Computed values

Formula	Symmetry	System	Method	Result
2H-calcium digermanide	-	(0001)-oriented surface, outermost layer half a plane of Ca, subsurface Ge	r2SCAN meta-GGA	work function 2.52 eV
HgCd2S3	Cmc2_1	La substitutional on Hg, under the most favorable growth conditions for the defect	r2SCAN+rVV10 with HSE06 band edges	formation energy with Fermi level at valence band top (charge +1) 0.03 eV; formation energy with Fermi level at valence band top (charge 0) 1.63 eV; formation energy with Fermi level at valence band top (charge -1) 4.03 eV